compound & symmetry & system & theory & remark & result \\
\hline
NbB2 & P6/mmm & Cu migration by the vacancy mechanism, on Nb's site, paired with a vacancy of Nb & PBEsol on r²SCAN geometries & not checked against measurements & solute-vacancy binding energy (positive if they attract) 0.07 eV \\
neutral Ti–O bond hydrolysis in TiF3–OTi(OH)3 (TiO2 cluster model) in water & - & 3 further explicit waters, in pure water, hydrolysis & ωB97M-V/C-PCM//B3LYP-D4 & this method missed its lab check; the change with temperature is unreliable; the metal has fewer neighbors than in many solids, so may react far more easily than its film; the metal may hold too few waters; ωB97M-V's barriers on metals are below measured ones; forms with a further bridge, which can be much lower, were left out & log10 of the Eyring rate per bond in s⁻¹ (80 °C, in pure water) 3.2; log10 of the Eyring rate per bond in s⁻¹ (160 °C, in pure water) 4.9 \\
a-Si3N4 surface bearing 4.3 NH2 groups and 4.3 NH groups per nm² & - & tetrakis(dimethylamido)hafnium adsorbed on a full inhibitor layer of 2,2,6,6-tetramethyl-3,5-heptanedione (enol) (bound by Hthd + NH2* → C11H19O2* + NH3; 1.7 per nm²), less one molecule per cell,, 1.16 nm² cell, gas at 10 Pa & transition-state theory on optB88-vdW//r²SCAN+rVV10 & not checked against measurements; one patch of a glass that a learned potential made; the reference layer relaxed to a lower form; the slab has a lower form; with estimated vibrations & log10 of the equilibrium fractional coverage by the intact molecule, ignoring reactions (250 °C) -3.0 \\
IGZO & P2/m & interstitial N (N_i), Ga and Zn ordered in rows, charge +2, spin 1/2, about Cs symmetry, nucleus: Zn with 3 O at 1.94 to 1.96 Å, 2.99 Å from the atom with the most spin, mean of 2 alike & PBEsol on HSE06 geometries & - & quadrupole coupling eQVzz/h of ⁶⁷Zn 36.2 MHz; net spin on the atom (in its Voronoi cell) 0.007 electrons \\
(2×2)-O_hcp/Ru(0001) at θ_O = 0.25 & - & C atom (bonded to 3 C) of intact adsorbed Pt(MeCp)Me3, coverage 0.99 per nm² & r²SCAN ΔSCF on r²SCAN+rVV10 geometries & not checked against measurements; partly dissociated, with a bond stretched by over 18% & core-level C 1s binding-energy shift (relative to C bonded to 3 C and Pt in gaseous Pt(MeCp)Me3, after adding the adsorbate-free surface's work function) -1.63 eV; initial-state part of the C 1s shift (relative to C bonded to 3 C and Pt in gaseous Pt(MeCp)Me3, after adding the adsorbate-free surface's work function) 0.30 eV; final-state (screening) part of the C 1s shift (relative to C bonded to 3 C and Pt in gaseous Pt(MeCp)Me3, after adding the adsorbate-free surface's work function) -1.93 eV \\
gas-phase reaction AlH2(NEtMe) → AlH2(NHMe) + C2H4 & - & - & transition-state theory on PBE0-D3(BJ) & not checked against measurements & log10 of the high-pressure rate constant in s⁻¹ (200 °C) -20.5; log10 of the high-pressure rate constant in s⁻¹ (300 °C) -14.5; log10 of the high-pressure rate constant in s⁻¹ (400 °C) -10.3 \\
the gas-phase ion-pair formation e⁻ + Rh(acac)(CO) → Rh(CO)⁺ + acac⁻ + e⁻ & - & acac: acetylacetonato & PBE0-D3(BJ)//ωB97X-D3(BJ) & not checked against measurements & thermochemical threshold energy at 0 K 8.53 eV \\
clean Cu(111) & - & reacted ZnEt2 (split into C2H5Zn (on Cu) and C2H5 (on Cu)), coverage 0.67 per nm² & r²SCAN on r²SCAN+rVV10 geometries & other products may be lower & work function with the adsorbate 4.51 eV \\
gas-phase reaction WO2I → WO2 + I & - & - & a collision-limit estimate on CCSD(T)//PBE0-D3(BJ) with Lindemann falloff & not checked against measurements & log10 of an upper bound on the rate constant in s⁻¹ (300 °C, in 100 Pa of N2) -16.0 \\
Ti(CH3CH(CH3)O)3 adsorbed on Si/Ti-terminated Ti5Si3(0001) & - & - & rev-vdW-DF2 & the program warned about an electronic state & net Bader charge on the adsorbate -0.43 e; work function change on adsorption (one adsorbate per 1.44 nm²) -1.17 eV; highest harmonic wavenumber of the adsorbate 3023 cm-1 \\
bare Ir(111) & - & C atom (bonded to 3 H and C) of intact adsorbed EtCOOH, coverage 0.98 per nm² & r²SCAN on r²SCAN+rVV10 geometries & - & Bader charge of C (ground state) 0.00 e \\
wz-GaN:Li,Nb with 12.5% Li and 12.5% Nb as percentages of all cation sites & - & stress-free, one quasi-random Ga36Li6Nb6N48 cell, single domain & r²SCAN+rVV10 & not checked against measurements; the gap is narrow, which makes responses unsure & piezoelectric constant e31 -0.60 C/m²; piezoelectric constant e15 -0.20 C/m²; piezoelectric constant e31,f of a clamped film -0.56 C/m² \\
bare Mo(110) & - & reaction [C4H9S]* + MoCp2H2 → H* + [C4H9S]MoH(C5H5)2* (MoCp2H2 = bis(cyclopentadienyl)dihydridomolybdenum) at a full inhibitor layer of butanethiol (bound by BuSH → C4H9S* + ½ H2; 5.9 per nm²), less one molecule per cell,, 1.54 nm² cell, gas at 10 Pa & transition-state theory on rev-vdW-DF2//r²SCAN+rVV10 & not checked against measurements; from a constrained structure, not a true saddle; the top may be a constrained point on the way into the layer; with estimated vibrations & Arrhenius activation energy of the reaction from the adsorbed state (250 °C) 1.11 eV; log10 of the rate constant of the reaction from the adsorbed state in s⁻¹ (250 °C) 1.3; log10 of the reverse rate constant in s⁻¹ (250 °C) 4.1; log10 of the forward rate per site in s⁻¹, ignoring the reverse reaction (250 °C) -8.0 \\
a-SiO2 with a surface OH coverage of 4.1 per nm² & - & reaction ethanedithiol → C2H5S2* + H* (by S-H scission, opening one of the surface's Si-O bonds; ethanedithiol = 1,2-ethanedithiol), 1.45 nm² cell & r²SCAN+rVV10 & not checked against measurements; one patch of a glass that a learned potential made; the slab has a lower form & reaction energy (from the separated reactants to the adsorbed products) -0.52 eV \\
wurtzite AlN & P63mc & C on N's site, in its lowest form at each charge & DD-r²SCAN & not checked against measurements & lowest principal value of the elastic dipole (positive if it expands the crystal) (charge +1, Fermi level at the valence band top) 1.2 eV; middle principal value of the elastic dipole (positive if it expands the crystal) (charge +1, Fermi level at the valence band top) 7.9 eV; highest principal value of the elastic dipole (positive if it expands the crystal) (charge +1, Fermi level at the valence band top) 9.9 eV \\
gaseous Ge(OSiMe3)4 & - & - & PBE0-D3(BJ) & - & Ge-O distance (centre to ligand) 1.736 Å; intrinsic atomic orbital charge on the central Ge 1.66 e; Bader charge on the central Ge 2.56 e \\